DFT results

formula; functional; In-F distance (reacting bond in the first reactant) [Å]; In-F Mayer bond order (reacting bond in the first reactant); Hirshfeld charge on the In in the first reactant [e]; H-N distance (reacting bond in the second reactant) [Å]; H-N Mayer bond order (reacting bond in the second reactant)
protolytic cleavage of a ligand from InF3 by (CH3)3CNH2 yielding In((CH3)3CNH)F2 and HF in the gas phase; ωB97X-D3(BJ); 1.92; 0.91; 0.99; 1.02; 0.99